{"compound": "Si4GeC3", "space_group": "P-43m, #215", "method": "MACE-MPA-0 (machine-learned potential)", "energy of mixing ΔE_mix (reference states: SiC and SiGe, both in space group F-43m) [meV/atom]": 354.6}